{"formula": "K3NaCr2O8", "sg": "P-3m1", "xc": "r²SCAN", "ΔEf [eV atom⁻¹]": -2.14}
{"formula": "V2OsBeP2", "sg": "P-4m2", "xc": "r2SCAN+rVV10", "ΔEf [eV atom⁻¹]": -0.56}
{"formula": "Li₄Ni₃CoO₈", "sg": "C2/m", "xc": "r²SCAN", "ΔEf [eV atom⁻¹]": -1.59}
{"formula": "TlFe2S2", "sg": "Cmcm", "xc": "r²SCAN", "ΔEf [eV atom⁻¹]": -0.47}
{"formula": "PbSnO2", "sg": "Imma", "xc": "r2SCAN+rVV10", "ΔEf [eV atom⁻¹]": -1.37}
{"formula": "Cr₂ThO₄", "sg": "I4₁/a", "xc": "HSE", "ΔEf [eV atom⁻¹]": -2.81}
{"formula": "Li₂(N₃)Cl", "sg": "Pmc2₁", "xc": "GGA-PBE", "ΔEf [eV atom⁻¹]": -0.69}
{"formula": "Ba3Rh4Sn4", "sg": "I-43m", "xc": "GGA-PBE", "ΔEf [eV atom⁻¹]": -0.60}